With r2SCAN+DMFT at 600 K with a fixed double counting, we obtain for Zr2VFe3 (P63/mmc, hexagonal) (double counting: fixed, bands: r2scan, kelvin: 600) a DMFT magnetic-ion character of the band-edge states (lesser of the two edge values, 0 if there is no gap or a broad band defines it) of 0.00 %.